When a Sr antisite on the Zr site in Sr2Zr3O8 (C2/m) (Wyckoff site 4h, x = 0, y = 0.26, z = 0.5) is calculated with r²SCAN with HSE06 band edges, the emission FWHM at 300 K for electron capture in charge state -1 is 0.69 eV.

We ran r²SCAN with HSE06 band edges on O-site N in Ba8Al10O5(BO3)12 (P-1) (2i site at (0.2, 0.85, 0.33)) (remark: further charges may be stable) and found that its emission FWHM at 300 K for electron capture in charge state 0 is 0.83 eV.